DFT results

BaIrO3 [P63mc]; rVV10; formation energy -1.82 eV/atom
PdAuAl4 [P4/mmm]; TM (remark: doubtful: it includes the strain energy of another functional's geometry); formation energy -0.38 eV/atom